Pt(111)-supported W4 cluster, unreacted adsorbed state; PBEsol (remark: the same calculation in r2SCAN+rVV10 missed its lab check); energy of the heaped or upright form less the flat-lying form: 1.07 eV
Au_4 on fully CH3-terminated Si(111) (one CH3 on each top Si atom), unreacted adsorbed state; rev-vdW-DF2 (remark: the same calculation in r2SCAN+rVV10 missed its lab check; may include a change of the surface itself; the flat form may be barely stable, or a saddle); energy of the heaped or upright form less the flat-lying form: -0.33 eV
Co_4 cluster on the clean MgO(100) surface, unreacted adsorbed state; HSE06+D3(BJ)//r²SCAN+rVV10 (remark: the same calculation in r2SCAN+rVV10 missed its lab check; the program warned about an electronic state; the flat form isn't level); energy of the heaped or upright form less the flat-lying form: -0.21 eV
a 6-atom Ni cluster on bare cubic TaN(100), distorted, unreacted with the surface; r²SCAN+rVV10 (remark: this method missed its lab check; rests on an intact structure that is metastable against reacting with the surface; the slab's magnetism may be an artefact; the heaped form may be barely stable, or a saddle; a soft, vacancy-free slab, unlike the real crystal; the flat form isn't level); energy of the heaped or upright form less the flat-lying form: 0.36 eV
Mo_4 cluster on the clean RuAl(110) surface, unreacted adsorbed state; RPBE (remark: the same calculation in r2SCAN+rVV10 missed its lab check); energy of the heaped or upright form less the flat-lying form: 1.52 eV
Ir2 adsorbed on NH2-terminated α-cristobalite SiO2(101) with 4.9 groups per nm², unreacted adsorbed state; PBEsol (remark: the same calculation in r2SCAN+rVV10 missed its lab check; may include a change of the surface itself; rests on an intact structure that is metastable against reacting with the surface; the surface is metastable, as it has a lower form); energy of the heaped or upright form less the flat-lying form: 0.63 eV
W_3 cluster on monolayer MoTe2, unreacted adsorbed state; rev-vdW-DF2 (remark: the same calculation in r2SCAN+rVV10 missed its lab check; the flat form isn't level); energy of the heaped or upright form less the flat-lying form: 0.08 eV
Ag_5 cluster on the clean TiN(100) surface, unreacted adsorbed state; r²SCAN+rVV10 (remark: this method missed its lab check; a larger cell may hold a lower, longer shape); energy of the heaped or upright form less the flat-lying form: 0.10 eV